Simulation summary

r2SCAN run on CaAu2 (space group Imma, No. 74) finished: electronic DOS in a window of about ±0.2 eV centered on the Fermi energy = 0.295 states/eV per atom, direction-averaged Drude plasma frequency = 5.349 eV, directionally averaged resistivity–mean free path product = 15.69 10⁻¹⁶ Ω m²
BLYP run on Co2IrSi3 (space group P4/mmm) finished: electronic DOS in a window of about ±0.2 eV centered on the Fermi energy = 0.672 states/eV per atom
BLYP run on MgMn2HgTe4 (space group Pm, No. 6) (remark: not the ground state) finished: electronic DOS in a window of about ±0.2 eV centered on the Fermi energy = 0.080 states/eV per atom, near-EF spin polarization = -7.29 %, largest local spin magnetic moment μ_spin = 4.250 Bohr magnetons
r2SCAN+rVV10 run on MoAl (space group Cm, No. 8), keeping the VAl lattice finished: electronic DOS in a window of about ±0.2 eV centered on the Fermi energy = 0.622 states/eV per atom
HSE06 run on Mo2Ru3Al (space group P4/mmm, No. 123) finished: electronic DOS in a window of about ±0.2 eV centered on the Fermi energy = 0.696 states/eV per atom, G_VRH = 130.0 GPa, aggregate Young's modulus Y (VRH) = 338.2 GPa, elastic modulus C11 = 434.3 GPa, elastic modulus C12 = 169.1 GPa, elastic modulus C13 = 240.1 GPa
LDA run on In5N3P2 (space group R-3m, No. 166) finished: electronic DOS in a window of about ±0.2 eV centered on the Fermi energy = 0.237 states/eV per atom
rVV10 run on Y3B2 (space group R-3m, No. 166), keeping the Y3C2 lattice finished: electronic DOS in a window of about ±0.2 eV centered on the Fermi energy = 1.217 states/eV per atom
HSE06 run on In2Sb (space group P6_3/mmc, No. 194), keeping the In2Bi lattice (remark: doubtful) finished: electronic DOS in a window of about ±0.2 eV centered on the Fermi energy = 0.361 states/eV per atom
LDA run on Cd2NH (space group R-3m, No. 166) finished: electronic DOS in a window of about ±0.2 eV centered on the Fermi energy = 0.270 states/eV per atom, average Fermi velocity = 3.342 10⁵ m/s, elastic modulus C11 = 131.1 GPa, elastic modulus C12 = 96.82 GPa, elastic modulus C13 = 55.72 GPa, elastic modulus C33 = 84.56 GPa
r2SCAN run on HfTiLi2 (space group P4mm, No. 99) finished: electronic DOS in a window of about ±0.2 eV centered on the Fermi energy = 0.622 states/eV per atom, average Fermi velocity = 3.275 10⁵ m/s, direction-averaged Drude plasma frequency = 3.479 eV, basal-plane Drude plasma energy ħω_p = 3.503 eV, Drude plasma energy ħω_p along the c axis = 3.430 eV, directionally averaged resistivity–mean free path product = 17.45 10⁻¹⁶ Ω m²
SCAN run on Mg2Pt4Ag2B (space group I4/mmm, No. 139) finished: electronic DOS in a window of about ±0.2 eV centered on the Fermi energy = 0.239 states/eV per atom
OFR2 run on CrB-type YSi, uniaxial strain ∥ [100]: +1.6% finished: electronic DOS in a window of about ±0.2 eV centered on the Fermi energy = 0.500 states/eV per atom, average Fermi velocity = 4.542 10⁵ m/s, E_strain = 2.196 meV per atom, applied uniaxial stress (σ > 0 for tension) = 2.247 GPa
MS-PBEl run on ScPdPtSn (space group F-43m) finished: electronic DOS in a window of about ±0.2 eV centered on the Fermi energy = 0.441 states/eV per atom, average Fermi velocity = 6.011 10⁵ m/s
r2SCAN run on Rh5Ge3 (space group Cmmm, No. 65) finished: electronic DOS in a window of about ±0.2 eV centered on the Fermi energy = 0.393 states/eV per atom
PBEsol run on CoNi5 (space group P4/mmm, No. 123), uniaxial strain ∥ [110]: -1.6% finished: electronic DOS in a window of about ±0.2 eV centered on the Fermi energy = 1.361 states/eV per atom, near-EF spin polarization = -75.43 %, largest local spin magnetic moment μ_spin = 1.712 Bohr magnetons, E_strain = 1.544 meV per atom, applied uniaxial stress (σ > 0 for tension) = -2.946 GPa
TM run on Ti3Ru3BP2 (space group P-62m, No. 189), keeping the Sc3Ru3BP2 lattice finished: electronic DOS in a window of about ±0.2 eV centered on the Fermi energy = 0.951 states/eV per atom
r2SCAN run on Mo3AlGa2Sb3 (space group Fmm2, No. 42) finished: electronic DOS in a window of about ±0.2 eV centered on the Fermi energy = 0.104 states/eV per atom
r2SCAN run on SrFeIrSe6 (space group P312, No. 149) finished: electronic DOS in a window of about ±0.2 eV centered on the Fermi energy = 0.373 states/eV per atom, near-EF spin polarization = -51.07 %, largest local spin magnetic moment μ_spin = 3.106 Bohr magnetons
vdW-DF2 run on Cd2SeTe (space group P4/mmm, No. 123) finished: electronic DOS in a window of about ±0.2 eV centered on the Fermi energy = 0.514 states/eV per atom, average Fermi velocity = 3.653 10⁵ m/s
HSE06 run on epsilon-TaN (space group P-62m, No. 189), 8 GPa finished: electronic DOS in a window of about ±0.2 eV centered on the Fermi energy = 0.065 states/eV per atom
optB88-vdW run on SrCaN4 (space group C2, No. 5), uniaxial strain ∥ [010]: +2% finished: electronic DOS in a window of about ±0.2 eV centered on the Fermi energy = 0.459 states/eV per atom
r2SCAN run on Y2InSn (space group Amm2, No. 38) finished: electronic DOS in a window of about ±0.2 eV centered on the Fermi energy = 0.663 states/eV per atom, average Fermi velocity = 3.889 10⁵ m/s, direction-averaged Drude plasma frequency = 3.354 eV, directionally averaged resistivity–mean free path product = 18.95 10⁻¹⁶ Ω m²
r2SCAN run on Mo2SiGe (space group Cmmm, No. 65), keeping the Ti2SiGe lattice finished: electronic DOS in a window of about ±0.2 eV centered on the Fermi energy = 0.845 states/eV per atom, average Fermi velocity = 4.840 10⁵ m/s
HISS run on Ca3Al4Zn2 (space group P-62m, No. 189), keeping the Ca3Al4Sn2 lattice (remark: doubtful) finished: electronic DOS in a window of about ±0.2 eV centered on the Fermi energy = 0.345 states/eV per atom